Calculated properties

[DFT-r2SCAN] Sc2GeS (space group R-3m): net moment = 0.0 μB/atom